Computed values

compound & symmetry & system & method & density of states N(E) averaged over approximately E$_{F}$ ± 0.4 eV [states/eV per atom] \\
\hline
V$_{2}$CuAl & P4/mmm & neutral Al-on-Cu antisite defect, 32-atom cell & vdW-DF2 & 0.793 \\
WNi2 & Immm & neutral Ni vacancy, 27-atom cell & GAM & 0.649 \\